Simulation summary

An O atom (bonded to 2 In and 2 Zn; 3.27 Å from the defect) at an O vacancy (charge +2; the missing O was bonded to 2 In and 2 Zn; nearest metals Zn at 2.4 Å, In at 2.4 Å, In at 2.4 Å, Zn at 2.9 Å and Zn at 3.4 Å) in amorphous 1:1:4 indium-gallium-zinc oxide was studied in r²SCAN (remark: such values missed their lab check; a learned potential made the glass), where its nuclear quadrupole coupling constant C_Q of ¹⁷O equals -2.97 MHz and its η_Q equals 0.42.

An O atom (bonded to 3 In and 1 Zn; 2.66 Å from the defect) at interstitial H (charge -1; as H on metal; nearest metals Zn at 1.7 Å, In at 1.9 Å, Zn at 2.6 Å, Zn at 3.4 Å and Ga at 3.4 Å) in amorphous InGaZnO4 was studied in HSE06 on r2SCAN geometries (remark: such values missed their lab check; a learned potential made the glass; usually not the lowest form at this charge), where its nuclear quadrupole coupling constant C_Q of ¹⁷O equals -1.89 MHz.

Within HSE06 on r2SCAN geometries, an O atom (bonded to 2 In and 1 Ga; 2.68 Å from the defect) at an O vacancy holding one H (charge +1; as H on metal; the missing O was bonded to 3 In and 1 Ga; nearest metals Ga at 1.8 Å, In at 2.2 Å, In at 2.3 Å, In at 2.3 Å and In at 3.4 Å) in amorphous 5:1:3 indium-gallium-zinc oxide (remark: such values missed their lab check; a learned potential made the glass) is found to have a nuclear quadrupole coupling constant C_Q of ¹⁷O of -4.07 MHz.

Within LAK on r2SCAN geometries, an O atom (bonded to 3 In and 1 Zn at 2.06 to 2.29 Å) in amorphous 4:2:3 indium-gallium-zinc oxide (melt-quench model no. 5, without defects) (remark: such values missed their lab check; a learned potential made the glass; the sign means little, as η is near 1) is found to have a nuclear quadrupole coupling constant C_Q of ¹⁷O of -2.28 MHz.

An O atom (bonded to 3 In and 1 Zn; 3.84 Å from the defect) at an O vacancy holding one H (charge +1; as H on metal; the missing O was bonded to 1 In and 3 Zn; nearest metals In at 2.0 Å, Zn at 2.1 Å, Zn at 2.2 Å, Zn at 2.7 Å and Zn at 3.2 Å) in amorphous 3:1:1 indium-gallium-zinc oxide was studied in r²SCAN (remark: such values missed their lab check; a learned potential made the glass), where its nuclear quadrupole coupling constant C_Q of ¹⁷O equals -3.14 MHz and its η_Q equals 0.46.

Within HSE06 on r2SCAN geometries, an O atom (bonded to 3 In and 1 Zn; 2.55 Å from the defect) at interstitial H (charge -1; as a hydroxyl; nearest metals Zn at 2.4 Å, Zn at 2.4 Å, Zn at 2.5 Å, In at 2.8 Å and In at 2.9 Å) in amorphous 3:1:2 indium-gallium-zinc oxide (remark: such values missed their lab check; a learned potential made the glass; metals trap two of the electrons, and in HSE06 such forms are almost never as stable as charge +1; the sign means little, as η is near 1) is found to have a nuclear quadrupole coupling constant C_Q of ¹⁷O of 1.37 MHz.

An O atom (bonded to 2 In and 2 Zn; 3.77 Å from the defect) at an O vacancy holding two H (charge +2; as one H on metal and a hydroxyl; the missing O was bonded to 2 In, 1 Ga and 1 Zn; nearest metals Ga at 1.8 Å, In at 2.2 Å, Zn at 2.5 Å, In at 2.5 Å and In at 3.6 Å) in amorphous 2:3:1 indium-gallium-zinc oxide was studied in LAK on r2SCAN geometries (remark: such values missed their lab check; a learned potential made the glass), where its nuclear quadrupole coupling constant C_Q of ¹⁷O equals -1.32 MHz.

An O atom (bonded to 3 In and 1 Zn at 2.03 to 2.17 Å) in amorphous 10:1:1 indium-gallium-zinc oxide (melt-quench model no. 3, without defects) was studied in HSE06 on r2SCAN geometries (remark: such values missed their lab check; a learned potential made the glass), where its nuclear quadrupole coupling constant C_Q of ¹⁷O equals 3.12 MHz.

Within LAK on r2SCAN geometries, an O atom (bonded to 3 Ga; 2.79 Å from the defect) at interstitial H (charge -1; as a hydroxyl; nearest metals Ga at 2.5 Å, Ga at 2.5 Å, Ga at 2.6 Å, Ga at 2.7 Å and Ga at 2.7 Å) in amorphous Ga2O3 (remark: such values missed their lab check; a learned potential made the glass; metals trap two of the electrons, and in HSE06 such forms are almost never as stable as charge +1; includes a lasting rearrangement of the glass) is found to have a nuclear quadrupole coupling constant C_Q of ¹⁷O of 4.99 MHz.

An O atom (bonded to 3 In at 2.05 to 2.12 Å) in amorphous 2:2:1 indium-gallium-zinc oxide (melt-quench model no. 8, without defects) was studied in r²SCAN (remark: such values missed their lab check; a learned potential made the glass), where its nuclear quadrupole coupling constant C_Q of ¹⁷O equals -3.21 MHz and its η_Q equals 0.78.

An O atom (bonded to 2 In and 1 Ga at 1.92 to 2.14 Å) in amorphous In-Ga-O with In:Ga = 1:2 (melt-quench model no. 2, without defects) was studied in r2SCAN with semicore states (remark: such values missed their lab check; a learned potential made the glass), where its nuclear quadrupole coupling constant C_Q of ¹⁷O equals 5.58 MHz.

Within r²SCAN, an O atom (bonded to 1 In and 3 Zn; 3.06 Å from the defect) at an O vacancy (charge +2; the missing O was bonded to 1 In, 1 Ga and 2 Zn; nearest metals Zn at 2.0 Å, Ga at 2.1 Å, In at 2.3 Å, Zn at 2.8 Å and Zn at 3.0 Å) in amorphous 5:1:6 indium-gallium-zinc oxide (remark: such values missed their lab check; a learned potential made the glass) is found to have a nuclear quadrupole coupling constant C_Q of ¹⁷O of 1.58 MHz and a η_Q of 0.36.

An O atom (bonded to 1 Ga and 2 Zn; 3.11 Å from the defect) at an O vacancy (charge +2; the missing O was bonded to 2 Ga and 1 Zn; nearest metals Zn at 2.2 Å, Ga at 2.3 Å, Ga at 2.6 Å, Zn at 3.3 Å and Zn at 3.5 Å) in amorphous In-Ga-Zn oxide (In:Ga:Zn = 1:2:1) was studied in r²SCAN (remark: such values missed their lab check; a learned potential made the glass), where its nuclear quadrupole coupling constant C_Q of ¹⁷O equals 3.94 MHz and its η_Q equals 0.34.

Within LAK on r2SCAN geometries, an O atom (bonded to 2 In and 1 Ga at 1.83 to 2.16 Å) in amorphous 1:1:2 indium-gallium-zinc oxide (melt-quench model no. 6, without defects) (remark: such values missed their lab check; a learned potential made the glass) is found to have a nuclear quadrupole coupling constant C_Q of ¹⁷O of 5.30 MHz.

An O atom (bonded to 4 In; 2.29 Å from the defect) at an O vacancy (charge +2; the missing O was bonded to 4 In and 1 Ga; nearest metals Ga at 2.2 Å, In at 2.2 Å, In at 2.4 Å, In at 2.5 Å and In at 2.6 Å) in amorphous In-Ga-O with In:Ga = 3:1 was studied in HSE06 on r2SCAN geometries (remark: such values missed their lab check; a learned potential made the glass; includes a lasting rearrangement of the glass), where its nuclear quadrupole coupling constant C_Q of ¹⁷O equals 0.68 MHz.

Within HSE06 on r2SCAN geometries, an O atom (bonded to 1 In, 1 Ga and 2 Zn at 1.85 to 2.20 Å) in amorphous 2:1:1 indium-gallium-zinc oxide (melt-quench model no. 3, without defects) (remark: such values missed their lab check; a learned potential made the glass) is found to have a nuclear quadrupole coupling constant C_Q of ¹⁷O of 3.04 MHz.

Within r²SCAN, an O atom (bonded to 1 Ga and 3 Zn; to 1 Ga and 2 Zn without the defect; 2.63 Å from the defect) at interstitial H (charge -1; as H on metal; nearest metals Zn at 1.6 Å, Zn at 1.7 Å, Ga at 2.3 Å, Zn at 2.8 Å and In at 3.1 Å) in amorphous 1:3:6 indium-gallium-zinc oxide (remark: such values missed their lab check; a learned potential made the glass; usually not the lowest form at this charge) is found to have a nuclear quadrupole coupling constant C_Q of ¹⁷O of 4.34 MHz and a η_Q of 0.84.

An O atom (bonded to 4 In; 3.89 Å from the defect) at interstitial H (charge +1; as a hydroxyl; nearest metals In at 2.6 Å, In at 2.6 Å, In at 2.7 Å, In at 3.1 Å and In at 3.3 Å) in amorphous In2O3 was studied in HSE06 on r2SCAN geometries (remark: such values missed their lab check; a learned potential made the glass), where its nuclear quadrupole coupling constant C_Q of ¹⁷O equals -2.10 MHz.

Within LAK on r2SCAN geometries, an O atom (bonded to 4 Zn at 1.89 to 2.06 Å) in amorphous Ga-Zn-O with Ga:Zn = 1:5 (melt-quench model no. 1, without defects) (remark: such values missed their lab check; a learned potential made the glass) is found to have a nuclear quadrupole coupling constant C_Q of ¹⁷O of 4.41 MHz.

Within HSE06 on r2SCAN geometries, an O atom (neighbours Ga at 1.85 Å (which has 4 O), Zn at 1.99 Å (4 O), In at 2.10 Å (5 O); 2.66 Å from the defect) at an O vacancy (charge 0; the missing O was bonded to 1 In, 1 Ga and 2 Zn; nearest metals Ga at 1.5 Å, Zn at 1.5 Å, Zn at 2.3 Å, In at 2.7 Å and Ga at 3.4 Å) in amorphous In-Ga-Zn oxide (In:Ga:Zn = 1:3:2) (remark: such values missed their lab check; a learned potential made the glass) is found to have a nuclear quadrupole coupling constant C_Q of ¹⁷O of 5.67 MHz and a η_Q of 0.54.

Within r²SCAN, an O atom (bonded to 2 In and 1 Ga at 1.91 to 2.12 Å) in amorphous In-Ga-Zn oxide (In:Ga:Zn = 4:1:1) (defect-free, quenched sample 4) (remark: such values missed their lab check; a learned potential made the glass) is found to have a nuclear quadrupole coupling constant C_Q of ¹⁷O of 3.29 MHz and a η_Q of 0.44.

Within r²SCAN, an O atom (bonded to 4 In; 3.34 Å from the defect) at an O vacancy holding one H (charge +1; as H on metal; the missing O was bonded to 2 In and 1 Ga; nearest metals In at 1.9 Å, In at 2.1 Å, Ga at 2.6 Å, Ga at 3.1 Å and Ga at 3.3 Å) in amorphous In-Ga-O with In:Ga = 2:1 (remark: such values missed their lab check; a learned potential made the glass) is found to have a nuclear quadrupole coupling constant C_Q of ¹⁷O of -2.16 MHz and a η_Q of 0.18.

Within LAK on r2SCAN geometries, an O atom (bonded to 3 In and 1 Ga; 2.65 Å from the defect) at interstitial H (charge -1; as H on metal; nearest metals In at 1.9 Å, In at 2.0 Å, Ga at 2.8 Å, Ga at 3.0 Å and In at 3.5 Å) in amorphous 3:2:1 indium-gallium-zinc oxide (remark: such values missed their lab check; a learned potential made the glass; the structure isn't a minimum in HSE06; usually not the lowest form at this charge) is found to have a nuclear quadrupole coupling constant C_Q of ¹⁷O of -1.78 MHz.

An O atom (bonded to 2 In, 1 Ga and 1 Zn at 1.90 to 2.17 Å) in amorphous 2:1:3 indium-gallium-zinc oxide (melt-quench model no. 2, without defects) was studied in r2SCAN with semicore states (remark: such values missed their lab check; a learned potential made the glass), where its nuclear quadrupole coupling constant C_Q of ¹⁷O equals -1.44 MHz.

Within r²SCAN, an O atom (bonded to 1 Ga and 3 Zn; 3.19 Å from the defect) at interstitial H (charge +1; as a hydroxyl; nearest metals Zn at 2.5 Å, Zn at 2.7 Å, Zn at 2.8 Å, Ga at 2.8 Å and Ga at 3.1 Å) in amorphous Ga-Zn-O with Ga:Zn = 1:2 (remark: such values missed their lab check; a learned potential made the glass; includes a lasting rearrangement of the glass; the sign means little, as η is near 1) is found to have a nuclear quadrupole coupling constant C_Q of ¹⁷O of -2.22 MHz and a η_Q of 0.99.